Computed values

Within r2SCAN+rVV10, the (1 1 -2) facet of InLaSb2 (P2_1/m, #11) is found to have a work function Φ of 3.92 eV.

SnTa8Ti (R3m, #160) was studied in DFT-r2SCAN, where its formation enthalpy equals -0.03 eV per atom.

Within DFT-r2SCAN, Cu3LaSr2O7 (Pmmm, #47) is found to have a net magnetization of 0.00 μ_B/atom.

Pd2I3Br (P-1, #2) was studied in DFT-r2SCAN, where its density equals 5.69 g/cm3, its decomposition energy (negative if stable) equals 1 meV per atom and its cohesive energy Ec equals 2.55 eV per atom.

Within r2SCAN+rVV10, the (01-18) facet of SbAsTe2Se (R3m, #160) is found to have a surface energy per unit area of 0.33 J m⁻².

PtHo2SrO5 (P4/mbm, #127) was studied in DFT-r2SCAN (remark: 4f levels left out), where its theoretical band gap Eg equals 3.21 eV.

Within DFT-r2SCAN, Sn3HfO8 (Cmmm, #65) is found to have a net magnetization of 0.00 μ_B/atom.

Th5Sb3 (P4/mmm, #123) was studied in DFT-r2SCAN, where its K0 equals 80 GPa.

The (10-11) facet of Zn2MgAs2 (P-3m1, #164) was studied in r2SCAN+rVV10, where its ionization energy equals 4.27 eV.

Within DFT-r2SCAN, stishovite (SiO2) (P4_2/mnm, #136) is found to have a formation enthalpy of -2.88 eV per atom. In experiments on it, the formation enthalpy is -874.4 kJ/mol (stishovite, 298 K).

Within DFT-r2SCAN, AlGaF6 (R32, #155) is found to have a high-frequency dielectric constant ε∞ (r2SCAN) of 2.08.

BeSe (P6_3mc, #186) was studied in DFT-HSE06, where its theoretical Eg^dir equals 5.10 eV, its density equals 4.28 g/cm3 and its decomposition energy (negative if stable) equals -936 meV per atom. When BeSe (zincblende, F-43m) is measured, the smallest direct gap is 5.5 eV (direct gap at zone centre) and the density is 4.32 g/cm³ (calculated (X-ray) density).

Cu2SiO3 (Cmc21) was studied in DFT-r2SCAN, where its κ_lat along the a axis at 300 K from the phonon Boltzmann equation in r2SCAN equals 4.68 W/m-K, its lattice contribution to the thermal conductivity along b at 300 K (Boltzmann transport, r2SCAN meta-GGA) equals 2.84 W/m-K, its lattice thermal conductivity along [001] at 300 K obtained by solving the BTE with r2SCAN force constants equals 3.51 W/m-K, its phonon mean free path at 50% cumulative lattice thermal conductivity at 300 K (BTE, r2SCAN) equals 5.6 nm, its average lattice thermal conductivity κL at 300 K without isotope scattering (Boltzmann transport equation, r2SCAN) equals 3.70 W/m-K and its relative weight of four-phonon processes in the scattering of heat-conducting phonons at 300 K (r2SCAN Boltzmann transport) equals 21.0 %.

NiMgO2 (P4/mmm, #123) (temperature: 300, grain: 20) was studied in Boltzmann equation in r2SCAN+U (remark: without scattering by spins), where its r2SCAN+U BTE lattice thermal conductivity κ_lat at 300 K, averaged over x, y and z equals 45.50 W/m-K, its κ_lat along the lowest-conductivity axis (T = 300 K, BTE, r²SCAN+U) equals 42.72 W/m-K, its ratio of maximum to minimum directional lattice thermal conductivity at 300 K from the Boltzmann transport equation with r2SCAN+U equals 1.10 and its r2SCAN+U direction-averaged lattice thermal conductivity κL for 20 nm grains at 300 K equals 11.4 W/m-K.

Within r2SCAN+rVV10, the (1 0 0) facet of AcSb (Fm-3m, #225) is found to have a work function Φ of 3.81 eV.

ZrYO3 (C2, #5) was studied in DD-r2SCANH with spin-orbit coupling, where its theoretical band gap Eg equals 1.48 eV.

Within G0W0@r2SCAN, with spin-orbit coupling where it matters, at 300 K, ZnYLi4P3 (R3m, #160) (start: r²SCAN, carriers: electrons) is found to have an n-type DOS effective mass md* at the G₀W₀ level of 1.71 m0.

Cu4MgP2 (R-3m, #166) was studied in DFT-r2SCAN, where its net magnetization equals 0.00 μ_B/atom.

Within DFT-r2SCAN, KW3S3 (P63/m) is found to have a formation enthalpy of -0.72 eV per atom.

The (01-15) facet of PtP2 (R-3m, #166) was studied in r2SCAN+D4, where its surface energy per unit area equals 1.31 J m⁻².

Within r2SCAN+U, SrCoS2O8 (R-3, #148) is found to have a formation enthalpy of -2.01 eV per atom.

Within HSEsol, KCaBr5 (Pnma) is found to have a net magnetization of 0.00 μ_B/atom.

Within DFT-r2SCAN, SrCaO4 (C2, #5) is found to have a formation enthalpy of -2.11 eV per atom.

Within DFT-r2SCAN, NbTa2B2 (Cmmm, #65) is found to have a modulus of rigidity of 162 GPa and a Young's modulus (Y) of 402 GPa.